Computed values

compound	space group	system	theory	largest single-site spin moment (m_max) [μB]
RbCr3P5O19	Cm, monoclinic	-	PBE+U	2.570
RbCdFeF6	Imma	-	PBE+U	4.410
Ti10CoHg6	P-31m, trigonal	-	PBE	0.000
molybdenum trichloride	-	isolated sheet, +3.6% biaxial strain in its plane	PBE	0.000